First-principles data

PBE+D3(BJ) predicts that ZrWS4 in P-3m1 (remark: without LO-TO splitting) has a highest phonon wavenumber at q = 0 (without LO–TO splitting) of 410 1/cm.

PET-OMat-S (machine-learned potential) gives Ag3PS3 in R3c (remark: without LO-TO splitting) a highest phonon wavenumber at q = 0 (without LO–TO splitting) of 415 1/cm.

PBEsol predicts that Ge3TiO8 in P2/m (on the lattice of Ge3SiO8) (remark: without LO-TO splitting) has a highest phonon wavenumber at q = 0 (without LO–TO splitting) of 904 1/cm.

PBE predicts that AuIn in P4/mmm (+3% uniaxial strain along [001]) (remark: without LO-TO splitting) has a highest phonon wavenumber at q = 0 (without LO–TO splitting) of 79 1/cm.

PBE predicts that Ga3NAs2 in I-4m2 (remark: without LO-TO splitting) has a highest phonon wavenumber at q = 0 (without LO–TO splitting) of 422 1/cm.

PBEsol predicts that Re2Ag in Fmmm (remark: without LO-TO splitting) has a highest phonon wavenumber at q = 0 (without LO–TO splitting) of 210 1/cm.

r2SCAN+rVV10 gives 1T-HfSe2 in P-3m1 (remark: without LO-TO splitting) a highest phonon wavenumber at q = 0 (without LO–TO splitting) of 222 1/cm.

PBE+D3 gives La2Be3P4 in P-6m2 (remark: doubtful; without LO-TO splitting) a highest phonon wavenumber at q = 0 (without LO–TO splitting) of 844 1/cm.

bond-order (force field) gives CdZnTe2 in P3m1 (-3% uniaxial strain along [11-20]) (remark: without LO-TO splitting) a highest phonon wavenumber at q = 0 (without LO–TO splitting) of 229 1/cm.

PET-MAD-S 1.6 (machine-learned potential) gives GaIn2Sb3 in P3m1 (remark: without LO-TO splitting) a highest phonon wavenumber at q = 0 (without LO–TO splitting) of 205 1/cm.

r2SCAN gives Ge2Sb2SeTe4 in Cm (remark: without LO-TO splitting) a highest phonon wavenumber at q = 0 (without LO–TO splitting) of 168 1/cm.

EAM (force field) predicts that AlTi2Co in R3m (remark: doubtful: it relaxed to a cell whose proportions differ from the given one's by over 8%; without LO-TO splitting) has a highest phonon wavenumber at q = 0 (without LO–TO splitting) of 301 1/cm.

r2SCAN predicts that Al2Cu in P-3m1 (remark: without LO-TO splitting) has a highest phonon wavenumber at q = 0 (without LO–TO splitting) of 356 1/cm.

EAM (force field) predicts that Co2NiPt3 in P-3m1 (remark: without LO-TO splitting) has a highest phonon wavenumber at q = 0 (without LO–TO splitting) of 230 1/cm.

PBEsol gives AlCo2Nb in P4/mmm (remark: without LO-TO splitting) a highest phonon wavenumber at q = 0 (without LO–TO splitting) of 331 1/cm.

PBEsol gives ZnSiN2 in P3m1 (remark: without LO-TO splitting) a highest phonon wavenumber at q = 0 (without LO–TO splitting) of 999 1/cm.